Crystal & Space group & System & Functional & Remark & Result \\
\hline
GeInPd₅ & P4/mmm & Zn_Pd defect (12-fold site), 1 in 20 & r2SCAN & - & ΔE_sub -0.1 eV \\
MoNi₄Pt & F-43m & Mo_Ni⁰ defect, 24-atom cell & MS0 & - & near-Fermi-level density of states (DOS, window half-width ≈ 0.4 eV) 0.926 states/eV per atom \\
AuPt₄Sc & F-43m & - & HSE06 & - & near-Fermi-level density of states (DOS, window half-width ≈ 0.4 eV) 0.421 states/eV per atom \\
ZrTa2MoSi2 & Fmm2 & - & r2SCAN & - & near-Fermi-level density of states (DOS, window half-width ≈ 0.4 eV) 0.639 states/eV per atom \\
RhAl3 & P63/mmc & - & PET-OMAD-S (machine-learned potential) & - & ΔHf -0.6 eV per atom \\
Hf2TiZrO8 & I-4 & - & MACE-MPA-0 (machine-learned potential) & doubtful: the cell and its end members may not have kept one structure & mixing energy relative to Hf₃ZrO₈ and Ti₃ZrO₈ in the I-42m structure -33.95 meV/atom \\
Cu₂GeS₃(100) surface & Imm2 & 9.4 Å film & PBEsol & - & surface energy per unit area 0.4 J/m² \\
N₂SbU₂(101) surface & I4/mmm & 7.3 Å film & HSE06 & doubtful: it includes the strain energy of another functional's geometry & surface energy per unit area 1.0 J/m² \\